- Ir(CH2CHCH2)(CO)3 adsorbed on Ir(100): rev-vdW-DF2 shortest bond from adsorbate Ir to surface Ir 2.74 Å, shortest bond from adsorbate C to surface Ir 2.00 Å, longest C-C bond length within the adsorbate 1.49 Å, longest Ir-C bond length within the adsorbate 2.17 Å, longest C-O bond length within the adsorbate 1.18 Å